DFT-r2SCAN gives Ba2O6TaTl (space group Fm-3m, cubic) (on the lattice of Ra2TlTaO6) a theoretical lowest direct bandgap of 2.724 eV.